DFT results

formula, case, functional, remark, reactive adsorption energy from the gas (negative if exothermic) [eV]
"HfCp2Me2 adsorbed on dried amorphous SiO2, with strained, exposed Si and 1.4 free OH per nm²", "coverage 0.69 per nm², reacted: split into HfC11H13 (on O) and CH3 (on Si), 1 Hf-C bond opened", rev-vdW-DF2//r²SCAN+rVV10, "the same calculation in r2SCAN+rVV10 missed its lab check; one small patch, and a learned potential made the glass; the surface is metastable, as it has a lower form; other products may be lower", -4.04
"trifluoroacetylacetone (enol) adsorbed on Si(100)-(2×1), with one OH and one H on each dimer, and every OH on the same side of the row", "coverage 0.85 per nm², reacted: 1 of its O on 1 Si, 1 of its C on 1 Si, inserted into a surface bond, and in the surface 1 Si-Si bond opened", rev-vdW-DF2//r²SCAN+rVV10, not checked against measurements; other products may be lower, -0.98